Simulation summary

compound  symmetry  case  method  remark  γ_surf [J/m2]
orthorhombic Pd2PtFe3 (110) surface  No. 47  film thickness 8.7 Å  HSE  doubtful: it includes the strain energy of another functional's geometry  1.6